Compound; Space group; System; Method; Remark; Result; observed
Hf3TiO8; C222; -; DFT-PBE; doubtful; hole mass (harmonic mean over directions) 3.102 m_e; -
α-lithium aluminium oxide; R-3m; +1.5% biaxial strain in (0001), no Poisson relaxation; GW (G0W0 from PBE); -; theoretical band gap 8.76 eV; -
rock-salt tantalum(IV) carbide; Fm-3m; -; MS2; -; "density of states within about 0.2 eV of the Fermi level 0.302 states/eV per atom; mean Fermi velocity 10.03 10⁵ m/s; shear modulus (Hill average) 226.4 GPa; Young's modulus (Hill average) 558.1 GPa; elastic constant C11 764.9 GPa; elastic constant C12 139.6 GPa"; shear modulus 220 GPa (B1, 300 K), Young's modulus 560 GPa, C11 595 GPa (B1, single crystal, ultrasonics), C12 150 GPa (B1, single crystal, neutron data)
InGaPAs; R3m; +1.5% biaxial strain in the (0001) plane, other dimensions held; DFT (LDA); without LO-TO splitting; top optical phonon 314 cm⁻¹; -
AgBiO2; P63/mmc; -; DFT-PBEsol; without LO-TO splitting; top optical phonon 602 cm⁻¹; -
Ga4CaO7; C2/c; under uniaxial strain of -3% in the [001] direction, other dimensions fixed; PET-MAD-S 1.6 (machine-learned potential); -; "energy relative to the unstrained cell 7.675 meV/atom; uniaxial stress, positive in tension -6.093 GPa"; -
LaLuTe6; -; two-dimensional crystal, -1.2% in-plane biaxial strain; DFT-PBEsol; doubtful; work function 4.73 eV; -
TaMo3S7Te; Cm; -1.5% biaxial strain in the (100) plane, other dimensions held; r2SCAN+rVV10; doubtful; density of states within about 0.4 eV of the Fermi level 0.251 states/eV per atom; -
PtTi; Pm-3m; on the lattice of NiTi; DFT-PBE; -; "density of states within about 0.2 eV of the Fermi level 1.272 states/eV per atom; mean Fermi velocity 4.425 10⁵ m/s"; -
VTiO4; I-4m2; biaxially strained by +2.25% in the (110) plane; DFT-PBEsol; -; net moment 0.16 μB per atom; -
Si3C2Ge; P6_3mc; -; DFT-PBE; -; volume 13.5 Å³ per atom; -
Ba3HfSn2O9; P4/mmm; -3% biaxial strain in the (001) plane; DFT-PBE; -; volume 14.0 Å³ per atom; -
RhRu5; Pmm2; uniaxial [100] strain of +4.5%; DFT-PBE; -; "lattice constant a 2.845 Å; lattice constant b 12.78 Å; lattice constant c 4.664 Å; density 11.92 g/cm³; mean distance to the nearest neighbour 2.637 Å; shortest distance from Ru to its first shell of neighbours 2.626 Å"; -
LiAlSbNbO6; Pm; -; DFT-PBEsol; -; "density 4.814 g/cm³; mean distance to the nearest neighbour 1.890 Å; lattice constant a 4.182 Å; lattice constant b 3.738 Å; lattice constant c 7.608 Å; β of the conventional cell 91.92 °"; -
WTaSe2Te2; P-6m2; -; PBE+D3(BJ); -; density of states within about 0.2 eV of the Fermi level 0.829 states/eV per atom; -
hcp Sr; P63/mmc; -; DFT-PBEsol; -; "transverse speed of sound in a polycrystal 1.557 km/s; elastic Debye temperature 137.9 K"; Sr (Fm-3m): transverse speed of sound 1520 m/s, Debye temperature 148 K (calorimetric, low temperature)
SnHfO4; P-4m2; at a pressure of 20 GPa; DFT-PBE; -; "elastic constant C11 412.8 GPa; elastic constant C12 308.8 GPa; elastic constant C13 135.0 GPa; elastic constant C33 389.4 GPa; elastic constant C44 -101.2 GPa"; -
Sn6SiC3; R3m; -; rev-vdW-DF2; -; volume 20.7 Å³ per atom; -
Sn2Ag3Ni3; Pm; -; DFT-PBEsol; -; energy of formation -0.01 eV per atom; -
HfO2; Pca21; -; DFT-PBE; -; theoretical smallest direct gap 4.579 eV; HfO2 (phase not stated): smallest direct gap 5.9 eV
TaCoNiSi2; I-4m2; -; DFT-PBEsol; -; "density of states within about 0.2 eV of the Fermi level 0.643 states/eV per atom; Drude plasma energy (mean over directions) 1.982 eV; Drude plasma energy (in the basal plane) 2.133 eV; Drude plasma energy (along c) 1.641 eV; resistivity times mean free path, ρλ (mean over directions) 29.15 10⁻¹⁶ Ω m²; resistivity times mean free path, ρλ (in the basal plane) 24.56 10⁻¹⁶ Ω m²"; -
Ni12PtFeMn2; Pmmm; biaxially strained by -2% in the (010) plane; MACE-MPA-0 (machine-learned potential); -; "energy relative to the unstrained cell 8.104 meV/atom; mean in-plane stress, positive in tension -5.892 GPa"; -
zirconium disilicide (ZrSi2); I4/mmm; -; DFT-PBE; -; energy of formation -0.39 eV per atom; ZrSi2 (C49, Cmcm): formation enthalpy -159 kJ/mol (298 K)
Ga4Ni5Ba2; Cmce; -; DFT-PBE; -; volume 18.4 Å³ per atom; -
Ga2Ta3; P4/mbm; biaxially strained by +1% in the (110) plane; DFT-PBE; -; "lattice constant a 6.913 Å; lattice constant c 3.550 Å; density 13.36 g/cm³; mean distance to the nearest neighbour 2.583 Å; shortest distance from Ta to its first shell of neighbours 2.620 Å; longest distance from Ta to its first shell of neighbours 2.768 Å"; -
Al3ScN4; P-43m; same cell size and shape as GaAl3N4; DFT (LDA); -; "mean distance to the nearest neighbour 1.874 Å; mean distance from the Sc site to its 4 nearest neighbours 1.991 Å"; -
Sc5InN6; Cm; -; PET-MAD-S 1.6 (machine-learned potential); -; energy of formation -1.75 eV per atom; -
SiGe5; P2_1; -; PET-MAD-S 1.6 (machine-learned potential); -; energy of formation 0.22 eV per atom; -
SnTiBa2O6; P4/mmm; -; DFT-PBEsol; -; energy of formation -2.76 eV per atom; -
CuIn4; I4/mmm; -; DFT-PBE; -; energy of formation 0.06 eV per atom; -
BiSnSbTe4; R3m; -; rev-vdW-DF2; -; volume 33.3 Å³ per atom; -
NiPd; P-3m1; biaxially strained by -3% in the (0001) plane; revPBE; -; "density of states within about 0.2 eV of the Fermi level 1.761 states/eV per atom; mean Fermi velocity 2.413 10⁵ m/s; spin polarisation near the Fermi level -70.34 %; largest spin moment on one atom 0.830 μB"; -